First-principles data

crystal	symmetry	system	theory	remark	result
Ba3Ga2Ge2	Immm	on the lattice of Ba3Al2Ge2	HSE06	-	Debye temperature from elastic wave velocities 222.5 K
CdGePSb	I212121, #24	on the lattice of CdGePAs	PBEsol	doubtful: the gap is so narrow that the bands may be inverted	electron effective mass m* 0.05 mₑ